DFT results

r2SCAN meta-GGA run on LaRhSb2, slab cut parallel to the (100) plane, about 13 Å thick (on the ordered crystal's own axes), with Ce for the outermost La finished: D(E) averaged from about 0.2 eV below to about 0.2 eV above EF = 0.634 states/eV per atom, spin polarisation near the Fermi level = 5.57 %, largest local magnetic moment (spin contribution) = 1.040 μ_B
PET-OMAD-S (machine-learned potential) run on Pd3Cu (space group Pm-3m) finished: longitudinal acoustic velocity (polycrystalline average) = 4.608 km s⁻¹, vt (polycrystal) = 2.049 km s⁻¹, Debye temperature (elastic) = 286.9 K
r2SCAN meta-GGA run on Co4InO8 (space group F-43m), (001) surface, 8.1 Å film finished: D(E) averaged from about 0.2 eV below to about 0.2 eV above EF = 0.368 states/eV per atom, spin polarisation near the Fermi level = -81.16 %, largest local magnetic moment (spin contribution) = 0.379 μ_B
DFT (PBEsol) run on Cu3AgCd2Ge2Te8 (space group C2, monoclinic) finished: enthalpy of mixing ΔH_mix from the I-42m end members Cu2CdGeTe4 and Ag2CdGeTe4 = 1.706 meV per atom